Calculated properties

Ca2MgV2O8·2H2O [P-1] by DFT (r2SCAN) -> distance to the next valence band 0.12 eV
Y4Ag3Au [P4/mmm] by DFT (r2SCAN) -> width of hyperbolic range 0.00 eV, mean interband ε2 from 800 to 2500 nm 29
cubic Cl6KRe [No. 216] by r2SCAN+rVV10 -> magnetisation 0.11 T, spin polarisation at Fermi level 100 %
monoclinic I4In2Sr [No. 12] by hybrid DFT (HSE06) -> calculated least direct gap 2.98 eV, calculated band gap with spin-orbit coupling 2.72 eV, calculated least direct gap with spin-orbit coupling 2.91 eV
V2RhIr5 [Amm2] by DFT (r2SCAN) -> mean Bader charge (V) 1.38 e, mean Bader charge (Rh) -0.24 e, mean Bader charge (Ir) -0.50 e
trigonal At3CsRb2 [No. 164] by r2SCAN+rVV10 -> hole mass (in the ab plane) 2.2 m_e, hole mass (along c) 2.5 m_e
C15 CaPt2 [No. 227] by DFT (r2SCAN) -> permittivity at 633 nm (ε1) -6.2, permittivity at 633 nm (ε2) 16
monoclinic BaMg3Zn2 [No. 12] by DFT (r2SCAN) -> formation energy -0.14 eV/atom
triclinic BaF8O2V2 [No. 2] by r2SCAN+rVV10 -> distance to the next valence band 0.03 eV
monoclinic CuCr2O7·2H2O [No. 14] by r2SCAN+rVV10 -> electron effective mass 18.00 m_e
tetragonal B4NdRu4 [No. 142] by DFT (r2SCAN) -> interband ε2 (0.5 eV) 39, interband ε2 (0.75 eV) 24, interband ε2 (1 eV) 28, interband ε2 (1.25 eV) 35, interband ε2 (1.5 eV) 33, interband ε2 (2 eV) 28
hexagonal Al3HfZr5 [No. 193] by DFT (r2SCAN) -> interband ε2 (3 eV) 20, interband ε2 (5 eV) 8.0
orthorhombic CuMnSrTe3 [No. 63] by r2SCAN+rVV10 -> volume 26.2 Å³/atom
orthorhombic Ca2SbZn [No. 38], 121Sb Mössbauer effect by r2SCAN+rVV10 -> isomer shift against InSb (Sb) 1.38 mm/s, quadrupole coupling (Sb) 4.33 mm/s, field gradient Vzz (Sb) -9.88 ×10²¹ V/m², field gradient's asymmetry (Sb) 0.13
orthorhombic CaCu5Ga2 [No. 71] by DFT (r2SCAN) -> width of hyperbolic range 0.00 eV, mean interband ε2 from 800 to 2500 nm 44
orthorhombic In2Sc5Si2 [No. 64] by DFT (r2SCAN) -> mean Bader charge (Sc) 1.43 e, mean Bader charge (In) -1.52 e, mean Bader charge (Si) -2.05 e